First-principles data

| Crystal | Space group | Case | Theory | Remark | Result |
|---|---|---|---|---|---|
| zircon thorium orthogermanate | - | (100)-oriented surface, 10.9 Å film | r2SCAN | - | mean nearest-neighbour distance 1.849 angstrom; z_max − z_min of the slab's atomic positions 9.720 angstrom; minimum nearest-neighbour distance 1.729 angstrom |
| C40 vanadium disilicide | - | Ge_Si center, 16.7% Ge | r2SCAN | - | a 4.575 angstrom; unit cell dimension c 6.363 angstrom; average nearest-neighbor distance at the 10-coordinate dopant site 2.595 angstrom; per-atom volume change ΔV/V0 2.487 % |
| TaNbSb2O10 | P1 | - | PBE | doubtful | direction-averaged hole mass mh (harmonic mean) 3.500 m₀ |
| Ag1 Li1 | P63/mmc, No. 194 | - | revPBE | - | average DOS within approximately ±0.2 eV of the Fermi level 0.316 states/eV per atom; mean Fermi velocity ⟨vF⟩ 10.34 10⁵ m/s |
| tetragonal BaNi2As2 | I4/mmm | (101) surface, 3.8 Å film | PBEsol | - | average DOS within approximately ±0.2 eV of the Fermi level 0.431 states/eV per atom |
| ordered In3Te3.5Se0.5 | Pm, No. 6 | middle pair | r2SCAN+D3(BJ) | - | average DOS within approximately ±0.4 eV of the Fermi level 0.220 states/eV per atom; defect–defect interaction energy (negative if attractive) 0.024 eV |
| Au3 Cu1 | Cmmm, No. 65 | Pt_Cu center, 25% Pt | PBE | - | average DOS within approximately ±0.4 eV of the Fermi level 0.304 states/eV per atom |
| Al4P2AsSb | R3m | (11-20) surface, 6.0 Å film | PBE+D3(BJ) | - | ionization potential 5.15 eV |
| CdSb-type zinc monoantimonide | - | (010)-oriented surface, 3.8 Å film | PET-OMat-S+D3(BJ) (machine-learned potential) | - | E_surf 0.53 J/m2 |
| K1 Na1 Nb1 O6 Ta1 | Pmmm, No. 47 | Sn_Nb center, 1 in 4 | PBEsol | - | a 3.981 angstrom; unit-cell edge length b 5.621 angstrom; unit cell dimension c 5.635 angstrom; average nearest-neighbor distance at the 6-coordinate dopant site 2.046 angstrom; per-atom volume change ΔV/V0 0.991 % |
| tetragonal LiH2N | - | C_N center, 12.5% C | PBEsol | - | net spin magnetisation per cell 1 μB |
| Al2Cd | - | (100) film, about 9 Å thick ({110} on the underlying cubic axes) | PBE | doubtful | average DOS within approximately ±0.2 eV of the Fermi level 0.368 states/eV per atom |